DFT results

Calculations on an YNi₄GaAl₂(112̄0) slab in R3̄m (6.0 Å film) with DFT (PBEsol) yield an electron work function of 4.50 eV.

Calculations on a Sc₃PdO(100) slab in I4/mcm (9.0 Å film) with r2SCAN meta-GGA yield an electron work function of 2.85 eV.

Calculations on the (101) surface of La9Ga4 in I4/m (9.3 Å film) with HSE12s yield an electron work function of 2.51 eV.

With DFT-LDA, we obtain for an Y₃Ag₂In(101) slab in P4/mmm (13.7 Å film) an electron work function of 3.67 eV.

With DFT (PBEsol), we obtain for a GaGe₂Bi(110) slab in I4̄2d (4.2 Å film) an electron work function of 4.31 eV.

With HSE06 hybrid DFT, we obtain for a LaAg₃Al(100) slab in I4mm (8.6 Å film) an electron work function of 3.50 eV.

Calculations on a ScTi₄Rh₅(101) slab in P4/mmm (11.7 Å film) with r2SCAN meta-GGA yield an electron work function of 3.73 eV.

With BEEF-vdW, we obtain for a Ta₃Mo(110) slab in Imma (7.9 Å film) an electron work function of 4.19 eV.